First-principles data

PdCu4 (I4/m), +2.25% uniaxial strain along [001], other dimensions held
functional: MACE-MPA-0 (machine-learned potential)
lowest zone-center optical phonon frequency (negative if imaginary): 125.0 cm-1